We ran AM05 on tetragonal AsPU [P4/nmm] and found that its magnetic moment is 0.42 μB per atom. When cubic CoPt7 [Fm-3m] is calculated with MS0 (remark: doubtful: the cell isn't fully relaxed), the magnetic moment is 0.46 μB per atom.